gaseous MoCl2(OEt), name: dichloro(ethoxo)molybdenum by binary-encounter-Bethe (BEB) theory on Hartree-Fock orbitals with an ωB97M-V threshold (remark: not checked against measurements; Hartree-Fock's electronic state may differ from DFT's) => peak total electron-impact ionization cross section 16.7 Å², electron energy at the peak of the ionization cross section 78 eV
gaseous MoO2HCl, name: chlorohydridodioxomolybdenum by binary-encounter-Bethe (BEB) theory on Hartree-Fock orbitals with an ωB97M-V threshold (remark: not checked against measurements; Hartree-Fock's electronic state may differ from DFT's) => peak total electron-impact ionization cross section 9.44 Å², electron energy at the peak of the ionization cross section 86 eV
gaseous SnCl3(dmae), name: trichloro(2-dimethylaminoethoxo)tin by binary-encounter-Bethe (BEB) theory on Hartree-Fock orbitals with an ωB97M-V threshold (remark: not checked against measurements) => peak total electron-impact ionization cross section 25.0 Å², electron energy at the peak of the ionization cross section 76 eV
gaseous PCl4, name: phosphorus tetrachloride by binary-encounter-Bethe (BEB) theory on Hartree-Fock orbitals with an ωB97M-V threshold (remark: not checked against measurements) => peak total electron-impact ionization cross section 14.8 Å², electron energy at the peak of the ionization cross section 72 eV
gaseous BiF3, name: bismuth trifluoride by binary-encounter-Bethe (BEB) theory on Hartree-Fock orbitals with an ωB97M-V threshold (remark: not checked against measurements) => peak total electron-impact ionization cross section 6.19 Å², electron energy at the peak of the ionization cross section 106 eV
gaseous Me2S, name: dimethyl sulfide by binary-encounter-Bethe (BEB) theory on Hartree-Fock orbitals with an ωB97M-V threshold => peak total electron-impact ionization cross section 9.73 Å²
gaseous Co(MeCp)2, name: bis(methylcyclopentadienyl)cobalt by binary-encounter-Bethe (BEB) theory on Hartree-Fock orbitals with an ωB97M-V threshold (remark: not checked against measurements; its ionization threshold is unsure; Hartree-Fock's electronic state may differ from DFT's) => peak total electron-impact ionization cross section 28.7 Å², electron energy at the peak of the ionization cross section 80 eV
gaseous In(SiH3)2, name: bis(silyl)indium by binary-encounter-Bethe (BEB) theory on Hartree-Fock orbitals with an ωB97M-V threshold (remark: not checked against measurements) => peak total electron-impact ionization cross section 13.7 Å², electron energy at the peak of the ionization cross section 59 eV
gaseous RuH2(PF3)2, name: dihydridobis(trifluorophosphine)ruthenium by binary-encounter-Bethe (BEB) theory on Hartree-Fock orbitals with an ωB97M-V threshold (remark: not checked against measurements; Hartree-Fock's electronic state may differ from DFT's) => peak total electron-impact ionization cross section 15.9 Å², electron energy at the peak of the ionization cross section 101 eV
gaseous MoO2(OH)2, name: dihydroxodioxomolybdenum by binary-encounter-Bethe (BEB) theory on Hartree-Fock orbitals with an ωB97M-V threshold (remark: not checked against measurements; Hartree-Fock's electronic state may differ from DFT's) => peak total electron-impact ionization cross section 9.39 Å², electron energy at the peak of the ionization cross section 101 eV
gaseous TeHEt, name: ethylhydridotellurium by binary-encounter-Bethe (BEB) theory on Hartree-Fock orbitals with an ωB97M-V threshold (remark: not checked against measurements) => peak total electron-impact ionization cross section 11.3 Å², electron energy at the peak of the ionization cross section 62 eV
gaseous Zn(NEt2)2, name: bis(diethylamido)zinc by binary-encounter-Bethe (BEB) theory on Hartree-Fock orbitals with an ωB97M-V threshold (remark: not checked against measurements) => peak total electron-impact ionization cross section 28.8 Å², electron energy at the peak of the ionization cross section 77 eV
gaseous Sn(O)Me, name: methyloxotin by binary-encounter-Bethe (BEB) theory on Hartree-Fock orbitals with an ωB97M-V threshold (remark: not checked against measurements; its ionization threshold is unsure) => peak total electron-impact ionization cross section 8.12 Å², electron energy at the peak of the ionization cross section 68 eV
gaseous Ir(O2CH)3, name: tris(formato)iridium by binary-encounter-Bethe (BEB) theory on Hartree-Fock orbitals with an ωB97M-V threshold (remark: not checked against measurements; Hartree-Fock's electronic state may differ from DFT's) => peak total electron-impact ionization cross section 17.8 Å², electron energy at the peak of the ionization cross section 97 eV
gaseous SnMe3Cl, name: chlorotrimethyltin by binary-encounter-Bethe (BEB) theory on Hartree-Fock orbitals with an ωB97M-V threshold (remark: not checked against measurements) => peak total electron-impact ionization cross section 16.0 Å², electron energy at the peak of the ionization cross section 68 eV
gaseous ZrH3Cl, name: chlorotrihydridozirconium by binary-encounter-Bethe (BEB) theory on Hartree-Fock orbitals with an ωB97M-V threshold (remark: not checked against measurements; Hartree-Fock's electronic state may differ from DFT's) => peak total electron-impact ionization cross section 9.00 Å², electron energy at the peak of the ionization cross section 65 eV
gaseous Mo(PMe3), name: (trimethylphosphine)molybdenum by binary-encounter-Bethe (BEB) theory on Hartree-Fock orbitals with an ωB97M-V threshold (remark: not checked against measurements; Hartree-Fock's electronic state may differ from DFT's; a ground state's spin is unsure) => peak total electron-impact ionization cross section 19.0 Å², electron energy at the peak of the ionization cross section 64 eV
gaseous MnI2, name: manganese diiodide by binary-encounter-Bethe (BEB) theory on Hartree-Fock orbitals with an ωB97M-V threshold (remark: not checked against measurements; its ionization threshold is unsure; Hartree-Fock's electronic state may differ from DFT's) => peak total electron-impact ionization cross section 13.7 Å², electron energy at the peak of the ionization cross section 54 eV
gaseous GaCl(OH), name: chloro(hydroxo)gallium by binary-encounter-Bethe (BEB) theory on Hartree-Fock orbitals with an ωB97M-V threshold (remark: not checked against measurements) => peak total electron-impact ionization cross section 7.66 Å², electron energy at the peak of the ionization cross section 78 eV
gaseous Al(OSiH3), name: (siloxo)aluminium by binary-encounter-Bethe (BEB) theory on Hartree-Fock orbitals with an ωB97M-V threshold (remark: not checked against measurements) => peak total electron-impact ionization cross section 8.48 Å², electron energy at the peak of the ionization cross section 64 eV
gaseous HfCp(NH2)2, name: diamido(cyclopentadienyl)hafnium by binary-encounter-Bethe (BEB) theory on Hartree-Fock orbitals with an ωB97M-V threshold (remark: not checked against measurements; Hartree-Fock's electronic state may differ from DFT's) => peak total electron-impact ionization cross section 21.0 Å², electron energy at the peak of the ionization cross section 72 eV
gaseous RhO(OH), name: hydroxooxorhodium by binary-encounter-Bethe (BEB) theory on Hartree-Fock orbitals with an ωB97M-V threshold (remark: not checked against measurements; Hartree-Fock's electronic state may differ from DFT's) => peak total electron-impact ionization cross section 7.80 Å², electron energy at the peak of the ionization cross section 94 eV
gaseous YMeCl2, name: dichloro(methyl)yttrium by binary-encounter-Bethe (BEB) theory on Hartree-Fock orbitals with an ωB97M-V threshold (remark: not checked against measurements; Hartree-Fock's electronic state may differ from DFT's) => peak total electron-impact ionization cross section 13.6 Å², electron energy at the peak of the ionization cross section 70 eV
gaseous NiCl2(AsH3), name: (arsine)dichloronickel by binary-encounter-Bethe (BEB) theory on Hartree-Fock orbitals with an ωB97M-V threshold (remark: not checked against measurements; its ionization threshold is unsure; Hartree-Fock's electronic state may differ from DFT's) => peak total electron-impact ionization cross section 13.6 Å², electron energy at the peak of the ionization cross section 71 eV